Task: estimate the r²SCAN result for S bound to the Al vacancy in trigonal Ni<sub>2</sub>Al<sub>3</sub> (P-3m1) (the lowest of the inequivalent Al sites, S next to 5 Ni and 6 Al).
Answer: shortest sulfur-nickel distance 2.36 Å, shortest sulfur-aluminum distance 2.78 Å and off-centre distance of sulfur from the closest ideal aluminum site (vacated) 0.02 Å